Calculations on Ag₃BaSb₂ [#2] with HSE06 yield a DOS within ~0.4 eV of EF of 0.185 states/eV per atom.

Calculations on a substitutional Al impurity at the Zn site (Al(Zn)) in Cu₄Zn₃ [#148] (1 in 12) with BEEF-vdW yield a DOS within ~0.4 eV of EF of 0.260 states/eV per atom.

Calculations on Cl₄CsH₂Rb [#97] with r²SCAN yield a formation energy from the elements of -1.46 eV/atom.

Calculations on a (110)-oriented film of MgPt₂Y (about 7 Å thick, with Cd for the outermost Mg) with optB86b-vdW yield a work function φ of 4.09 eV.

Calculations on a substitutional Ni impurity at the Ru site (Ni(Ru)) in GePRu₂Y [#107] (1 in 10) with HSE06 yield a DOS within ~0.4 eV of EF of 0.275 states/eV per atom.

Calculations on NbPt₃Rh(001) surface [#63] (7.7 Å film) with PET-OMat-S (machine-learned potential) yield an E_surf of 2.25 J m⁻².

Calculations on PdV(110) surface [#62] (9.8 Å film) with PBEsol (remark: doubtful) yield an E_surf of 2.38 J m⁻².

With WC, we obtain for Bi₂F₈Fe [#12] a maximum atom-resolved spin moment of 3.518 μB.

With HSE06, we obtain for the (110) face of barium fluosilicate (BaSiF₆) [#225] (12.1 Å film) a computed band gap of 7.02 eV.

With PBEsol, we obtain for Mg₂ScY₃(101) surface [#123] (10.4 Å film) a work function φ of 3.27 eV.

With r²SCAN, we obtain for a substitutional Bi impurity at the S site (Bi(S)) (site 2 of 6) in Hg₂S₆TeZn₅ [#160] (1 in 18) a lattice parameter a of 3.966 angstrom, a cell length c of 70.26 angstrom, a ⟨dNN⟩ (dopant site, 4-fold coordination) of 2.810 angstrom and a change in cell volume per atom of 1.206 %.

Calculations on a neutral Pt vacancy (site 2 of 5) in CrRhPt14 [P4/mmm] (32-atom cell) with r²SCAN (remark: doubtful) yield a DOS within ~0.4 eV of EF of 1.256 states/eV per atom, a DOS spin polarization near EF of 16.61 %, a total spin magnetic moment of the cell of 1.675 μB and a maximum atom-resolved spin moment of 3.226 μB.

Calculations on Bi₂BrI₅ [#1] with SCAN+rVV10 yield an excess enthalpy over a mechanical mixture of R-3 BiBr₃ and R-3 BiI₃ of 3.393 meV/atom.

Calculations on a substitutional Li impurity at the Ga site (Li(Ga)) in GaGeMn [#129] (1 in 8) with PBEsol yield a DOS within ~0.4 eV of EF of 0.488 states/eV per atom, a DOS spin polarization near EF of -25.44 %, a total spin magnetic moment of the cell of 14.92 μB and a maximum atom-resolved spin moment of 1.941 μB.

With v2-sregTM, we obtain for a sheet of BiSb2GaTe6 [P1] (2 layers) a computed minimum direct band gap of 0.786 eV.

Calculations on ClHNiO(11-20) surface [#186] (8.3 Å film) with SOGGA yield a maximum atom-resolved spin moment of 1.543 μB.